crystal & space group & case & functional & remark & result \\
\hline
TiSi$_{2}$ (titanium disilicide) & No. 63 & isolated [001] wire in vacuum, 0.55 nm in diameter,, 6 atoms/cell, cell formula Ti$_{2}$Si$_{4}$ & PBEsol on rescaled r2SCAN geometries & - & maximum atomic magnetic moment 0.60 μ_B; minimum atomic magnetic moment m$_{min}$ (negative when opposite to the largest moment) -0.01 μ_B; signed sum of atomic magnetic moments in the 6-atom cell 1.16 μ_B \\
a-SiO$_{2}$ between two Ru(0001) contacts (1.1 extra O/nm²) & - & mean line of the regular Si atoms 3 to 5.5 Å from the metal in the amorphous SiO2 in a stack & LAK ΔSCF on r2SCAN geometries & one small model of the interface; the oxide's binding energies are probably too high & Fermi-level-referenced Si 2p binding energy (calibrated with one measured line) 103.86 eV \\
w-AlN:B with B at 16.7% of cation sites, located in every other (0001) cation plane & - & mechanically free, Al$_{40}$B$_{8}$N$_{48}$ cell, homogeneous polarity inversion along the layered hexagonal pathway & DFT-LDA & not checked against measurements & ferroelectric switching barrier 293.0 meV per formula unit; energy difference between the reversed and initial states at fixed dopant positions -0.1 meV per formula unit \\
hydroxylated monoclinic ZrO$_{2}$(-111) (4.5 bridging OH per nm²) with adsorbed BCl$_{3}$ & - & undissociated, 0.75 molecules/nm² & rev-vdW-DF2//r2SCAN+rVV10 & not checked against measurements; a bond of the surface opens & adsorption energy, defined as E(adsorbate/surface) − E(surface) − E(free adsorbate) -2.30 eV \\
the gas-phase dissociative ionization e⁻ + TaF5(OH2) → TaF4(OH2)⁺ + F + 2 e⁻ & - & - & ωB97M-V//ωB97X-D3(BJ) & not checked against measurements & thermochemical threshold E$_{th}$(0 K) 12.85 eV \\
gas-phase reaction MoCl5(PMe3) → MoCl5 + PMe3 & - & - & PBE0-D3(BJ) & this method missed its lab check & bond strength as the dissociation enthalpy at T = 298 K 146.3 kJ/mol; entropy change of the reaction at 298 K and 1 bar 162 J/(mol K) \\
O_i near the a-Al$_{2}$O$_{3}$/bixbyite In$_{2}$O$_{3}$(001) interface & - & z = 1.9 Å into a-Al$_{2}$O$_{3}$ (z = 0 at interface 2), bonding neighbors: q = +2, 2 Al + 1 In, and q = -2, 4 Al & HSE06 hybrid DFT & one site in one model; the defect moves or rebonds away from this site; its depth differs with its charge & total spin magnetic moment (q = +2) 0.00 μ_B; shortest bond length of the O atom, to Al, charge state +2 1.77 Å; IAO charge on the oxygen atom (q = +2) -0.85 e \\
AlN(10-10), with one NH2 on each top Al and one H on each top N, after adsorbing 8.6 HF per nm² & - & reaction HF(g) → HF(surface, split or whole), in-plane supercell area: 0.93 nm2 & rev-vdW-DF2//r2SCAN+rVV10 & not checked against measurements; a rebuilt layer, which a real surface needn't reach & mean ΔE$_{rxn}$ from zero up to this coverage -1.67 eV; mean reaction energy between 6.5 nm⁻² and this coverage -1.83 eV \\
gas-phase reaction ZnMe(Me-amd) → Zn(Me-amd) + Me & - & Me-amd: N,N'-dimethylacetamidinato & CCSD(T)//PBE0-D3(BJ) & the same calculation in ωB97M-V missed its lab check & bond strength as the dissociation enthalpy at T = 298 K 316.9 kJ/mol \\
bare Mo(110) versus amorphous SiO2 with 4.1 OH per nm² & - & initial uptake of MoCl5 after the inhibitor acetylacetone (enol) (100 Pa; a layer with a one-molecule gap in each cell wherever it stays), precursor at 10 Pa & transition-state theory on r2SCAN+rVV10 (no better than guessing on published processes) & this method missed its lab check on sticking probabilities; first steps on ideal surfaces, not a film's selectivity; one patch of a glass that a learned potential made; the slab has a lower form; this approach missed its lab check on selectivity; uptake on Mo(110) may be too high; uptake on SiO2 may be too low & orders of magnitude by which uptake on Mo(110) is faster than on SiO$_{2}$ at 250 °C 1.0; orders of magnitude by which uptake on Mo(110) is faster than on SiO$_{2}$ at 400 °C 1.8; orders of magnitude by which uptake on Mo(110) is faster than on SiO$_{2}$ at 550 °C 2.2 \\
amorphous InGaZnO4 & - & In atom (with a share of the trapped electrons; neighbours O at 2.08, 2.10 and 2.11 Å; nearest metal In at 2.95 Å; 6.15 Å from the defect) at an O vacancy holding one H (charge -1; as H on metal; the missing O was bonded to 3 In; nearest metals In at 1.9 Å, In at 2.0 Å, In at 2.2 Å, Zn at 3.0 Å and In at 3.1 Å) & LAK ΔSCF on r2SCAN geometries & not checked against measurements; a learned potential made the glass; it may ionize in a larger cell; metals trap two of the electrons, and in HSE06 such forms are almost never as stable as charge +1; without the cell's charged background, about 0.2 eV higher per unit of positive charge & In 3d BE shift vs. mean In BE of the defect-free film -0.51 eV \\
Ir(111), with a quarter layer of O in fcc hollows (2×2) & - & reaction RuCp2 → Ru(C5H5)* + C5H5* (dissociative adsorption), 1.02 nm² cell & r2SCAN+rVV10 & - & zero-point energy correction to the adsorption energy before reaction -0.10 eV; zero-point energy correction to the reaction energy from the separated reactants to the product -0.05 eV \\
hydroxylated (-111)-oriented monoclinic HfO$_{2}$ surface with 2.3 × 10¹⁴ terminal and 2.3 × 10¹⁴ bridging OH per cm² & - & loss peak (mostly the O-H stretch of hydrogen-bonded OH bonded to two Hf; the lower in wavenumber of 2 such) in the infrared difference spectrum (after less before, reacting groups only, field normal to the surface, 20 cm-1 line width) of the step (O)2HfCl2* + H2O → (O)2HfCl(OH)* + HCl (earlier: HfCl4 binds at O-H and loses Cl as HCl, then the grafted group loses Cl as HCl to another O-H), slab model with a cell area of 1.3 nm² & r2SCAN+rVV10 & not checked against measurements; the product may have lower forms & IR intensity loss per cell (equivalent single line of the same peak height) 26 km/mol \\
bare Ru(0001) & - & H2O adsorbed on a full inhibitor layer of acetic acid (bound by AcOH → C2H3O2* + ½ H2; 7.6 per nm²), 1.57 nm² cell & transition-state theory on r2SCAN+rVV10 & this method missed its lab check on layers' densities and losses; includes a rearrangement of the surface & Arrhenius activation energy E$_{a}$,des for desorption of the intact molecule, T = 250 °C 0.61 eV; log10(A$_{des}$ / s⁻¹) for molecular desorption at 250 °C 17.3; log10 of the molecular desorption rate constant in s⁻¹ at 150 °C 9.9; log10 of the molecular desorption rate constant in s⁻¹ at 250 °C 11.3; log10 of the molecular desorption rate constant in s⁻¹ at 350 °C 12.3; log10 of the molecular desorption rate constant in s⁻¹ at 450 °C 12.9 \\
6-atom Rh cluster on θ-TaN(0001) with a full layer of NH in the sites of the next N & - & most stable configuration found, no reaction with the surface & GGA-PBEsol & the same calculation in r2SCAN+rVV10 missed its lab check; rests on an intact structure that is metastable against reacting with the surface; an idealized termination & −E$_{form}$ per atom of the adsorbed cluster, relative to isolated adatoms (positive = stable) 1.50 eV; E$_{detach}$ (one atom to an isolated adatom) 2.20 eV; excess energy per atom relative to the bulk metal 2.51 eV; E$_{b}$ = (E$_{slab}$ + n E$_{atom}$ − E$_{cluster}$/slab)/n 4.16 eV; binding energy relative to separate adsorbed clusters of 4 and 2 atoms (positive if bound) 3.98 eV; binding energy relative to separate adsorbed clusters of 3 and 3 atoms (positive if bound) 4.19 eV \\
bixbyite indium oxide & No. 206 & $\mathrm{H_{i}}$–$\mathrm{V_{O}}$ pair, net magnetization 1 μB (q = +2), 0 μB (q = +1), metastable geometry for q = +1 & HSE06 hybrid DFT & one charge is never the lowest (negative U); the pair isn't bound at some charges; the host also self-traps holes; such values missed their lab check & 0 K emission peak width (FWHM) for capture of a VBM hole by the +1 charge state 0.37 eV \\
the aqueous cleavage of the Si-Si bond of Si(OSiH3)(SiH3)(OH)-SiH3 (a cluster model of silicon with oxygen) by water & - & 3 further explicit waters, in pure water, associative path & PBE0-D3(BJ)/SMD//B3LYP-D4 & this method missed its lab check & G(reactant complex) − G(separated reactants) at 25 °C 13.4 kJ/mol; Gibbs free energy of the first intermediate (adduct) relative to the separated reactants at 25 °C 80.4 kJ/mol; ΔG(TS2, Si–Si cleavage) vs. separated reactants at 25 °C 82.4 kJ/mol; G(INT2) − G(separated reactants) at 25 °C (bond broken, new group on the center) 68.5 kJ/mol; Gibbs free energy change from the separated reactants to the product complex at 25 °C -81.0 kJ/mol \\
otherwise H-terminated Si(001)-(2×1) & - & reaction SiH2Cl2(g) → SiH2Cl* + Cl* (dissociative adsorption) at the two atoms of one dimer (bare Si and bare Si), 2.36 nm² simulation cell & HSE06-D3(BJ)//r2SCAN+rVV10 & not checked against measurements & adsorption energy before reaction (negative if bound) -0.54 eV; energy of the product relative to the separated reactants -2.59 eV \\
amorphous Si$_{3}$N$_{4}$ with 4.3×10¹⁴ cm⁻² NH$_{2}$ and 4.3×10¹⁴ cm⁻² NH & - & MoCl5 adsorbed on a full inhibitor layer of benzenethiol (bound by PhSH + NH2* → C6H5S* + NH3; 3.4 per nm²), 1.16 nm² supercell, gas pressure 10 Pa & transition-state theory on rev-vdW-DF2//r2SCAN+rVV10 & not checked against measurements; one patch of a glass that a learned potential made; the slab has a lower form; with estimated vibrations & log10 θ$_{eq}$ of the intact molecule at 400 °C, neglecting reactions -9.5 \\
Al(C2H5)2I adsorbed on Al-terminated θ-CuAl2(001) & - & - & RPBE//rev-vdW-DF2 & the same calculation in rev-vdW-DF2 missed its lab check & energy of adsorption (negative = exothermic) -0.56 eV; formation energy relative to Al(s), CH$_{4}$(g), HI(g) and H$_{2}$(g) 1.67 eV \\
GaSb (gallium antimonide) & No. 216 & Shockley partial of 30° character, Burgers vector 1/6⟨112⟩, line along ⟨110⟩, glide plane (111), core structure: Ga core: glide set, with its core atoms paired along the line; Sb core: glide set, unreconstructed, dipole array with cores 21 Å apart & HSE06 on r2SCAN geometries & the same calculation in r2SCAN missed its lab check; the cell has little or no gap, so it may not be converged; the structures' cores lie at unlike spacings & relative core energy ΔE$_{core}$ (vs the r2SCAN ground-state core, mean of Ga and Sb cores) 0.057 eV/Å \\
the reaction CH3CH2OH* + Cl* → CH3CH2O* + HCl* on W(110) & - & - & rev-vdW-DF2 & this method missed its lab check; a lower path, on which other bonds change too, may exist & activation energy relative to the separately adsorbed reactants 1.36 eV \\
alpha-Al2O3 & R-3c & vacancy of Al, charge +1, spin 1, about C1 symmetry & PBEsol on HSE06 geometries & the state is in doubt & total spin-up minus spin-down population of the Al atoms -0.01 electrons; total spin-up minus spin-down population of the O atoms 2.01 electrons \\
amorphous Ta2O5 with 4.7 OH per nm² & - & reaction OH* + aniline → NHPh* + H2O, 1.27 nm² cell, gas at 10 Pa & transition-state theory on r2SCAN+rVV10 & this method missed its lab check on sticking probabilities; one patch of a glass that a learned potential made; the slab has a lower form & base-10 logarithm of the per-site net rate in s⁻¹ at 150 °C, assuming no competing reactions -2.5; base-10 logarithm of the per-site net rate in s⁻¹ at 250 °C, assuming no competing reactions -0.1; base-10 logarithm of the per-site net rate in s⁻¹ at 350 °C, assuming no competing reactions -0.2; base-10 logarithm of the per-site net rate in s⁻¹ at 450 °C, assuming no competing reactions -0.3 \\